| crystal | system | method | remark | (-1/-2) charge transition level above the a-In₂O₃ VBM [eV] | depth of the (-1/-2) defect level below the conduction band edge of amorphous In₂O₃ [eV] | (-1/-2) charge transition level above the a-HfO₂ VBM [eV] | depth of the (-1/-2) defect level below the conduction band edge of amorphous HfO₂ [eV] |
|---|---|---|---|---|---|---|---|
| interstitial oxygen near the interface between amorphous HfO₂ and the underlying amorphous In₂O₃ | 5.0 Å into the amorphous In2O3 from interface 2, bonded to 2 In + 1 O at charge +2, bonded to 3 In at charge -2 | DFT-HSE06 | one site in one model; a metastable level; the glass itself may hold the carrier; includes a wider rearrangement of the stack; not converged with the cell's size; this method missed its lab check | 1.55 | 0.49 | 1.63 | 3.93 |